compound & space group & system & functional & result \\
\hline
Zn$_{4}$CdSe$_{5}$ & I$\bar{4}$, No. 82 & temperature: 300 & r2SCAN+rVV10 & lattice thermal conductivity in its best direction at 300 K by the Boltzmann equation in r2SCAN 8.51 W/(m K); mean lattice thermal conductivity with one isotope of each element at 300 K by the Boltzmann equation in r2SCAN 8.52 W/(m K); share of the heat-carrying phonons' scattering that is by four-phonon collisions at 300 K by the Boltzmann equation in r2SCAN 14.7 %; free path beyond which half of the heat is carried at 300 K by the Boltzmann equation in r2SCAN 207.0 nm; lattice thermal conductivity along a at 300 K by the Boltzmann equation in r2SCAN 8.51 W/(m K); lattice thermal conductivity along b at 300 K by the Boltzmann equation in r2SCAN 8.51 W/(m K) \\
GaZnAgS$_{3}$ & Cm, No. 8 & - & r2SCAN+rVV10 & lattice thermal conductivity in its best direction at 300 K by the Boltzmann equation in r2SCAN 3.61 W/(m K) \\